Computed values

Hf3GeC2 (Cmcm), (010) surface; r2SCAN; work function Φ 5.1 eV
TaOsIr (Cmmm); r2SCAN; K$_0$ 328 GPa
KSrSb (P4/nmm); r2SCAN+rVV10; atomic volume 43 A^3/atom
Ti$_2$Zn$_5$Si (Pbam); the learned potential PET-MAD, at its own relaxed structure and not DFT's; MLIP-relaxed volume 14.94 A^3/atom; E$_f$ (MLIP energies, MLIP-relaxed geometries) -0.146 eV per atom; ML-potential decomposition energy (negative if stable, all structures relaxed with the same potential) 198 meV per atom